GeSiO4 [P-3m1], at 2 GPa; DFT (PBEsol); theoretical Eg (direct): 3.452 eV